[r²SCAN] As-doped Si3Ge (P-4m2, 2.08% of Si sites substituted, 7.5×10²⁰ cm⁻³), ordered alloy, periodic array of neutral dopants, site beside 2 Si and 2 Ge, at the undoped r2SCAN lattice, site symmetry mm2, no spin-orbit coupling (remark: the same calculation in HSE06 missed its lab check; another form is close in energy, and other methods may prefer it): calculated band-gap change ΔEg for jellium electron doping of the pure host to the same carrier concentration = -0.001 eV
[r²SCAN] 4H-SiC (P63mc) with Sb on 2.08% of the Si sites (1.0×10²¹ cm⁻³), periodic array of neutral dopants, site beside 4 C (hexagonal), at the undoped r2SCAN lattice, site symmetry 3m, no spin-orbit coupling (remark: the same calculation in HSE06 missed its lab check; another form is close in energy, and other methods may prefer it): calculated band-gap change ΔEg for jellium electron doping of the pure host to the same carrier concentration = -0.009 eV, Drude effective mass of the pure host with as many conduction electrons on a homogeneous positive background = 0.429 m_0, intraband plasma frequency of the pure host at equal electron doping with a homogeneous neutralizing background = 1.80 eV
[r²SCAN] Ge (Fd-3m) substitutionally doped with 1.4×10²¹ cm⁻³ Ga (3.12 at.%), non-SOC calculation, ordered array of neutral impurities, host at its undoped r2SCAN lattice constants, conduction band edge defined at L (remark: the same calculation in HSE06 missed its lab check; the band edge that is followed isn't the host's outermost in this method): calculated host band gap change from the same number of free holes alone (jellium countercharge, no dopant atoms) = 0.015 eV
[LAK on r2SCAN geometries] hexagonal ZnO (P63mc) in which F substitutes for 1.39% of the O (dopant concentration 5.9×10²⁰ cm⁻³), periodic dopants in charge state q = 0, undoped lattice parameters from r2SCAN, w/o SOC (remark: the same calculation in HSE06 missed its lab check): calculated band-gap change ΔEg for jellium electron doping of the pure host to the same carrier concentration = -0.004 eV, absorption-edge blueshift for the pristine host with as many added electrons and a uniform compensating background = 0.920 eV, Drude effective mass of the pure host with as many conduction electrons on a homogeneous positive background = 0.398 m_0, intraband plasma frequency of the pure host at equal electron doping with a homogeneous neutralizing background = 1.43 eV